DFT results

CoSbS3 (C2/m) by r²SCAN+rVV10 -> mean layer spacing 6.135 Å